Calculated properties

Compound, Case, Theory, Remark, ¹⁷O C_Q [MHz]
low-density non-crystalline InGaZnO₄ (mass density 4.75 g/cm³), "O atom (bonded to 1 In and 2 Ga; 2.80 Å from the defect) at an O vacancy holding one H (charge +1; as H on metal; the missing O was bonded to 1 In, 1 Ga and 1 Zn; nearest metals Zn at 1.8 Å, Ga at 2.2 Å, In at 2.2 Å, Ga at 3.2 Å and Zn at 3.7 Å)", HSE06 on r²SCAN geometries, such values missed their lab check; a learned potential made the glass, 5.33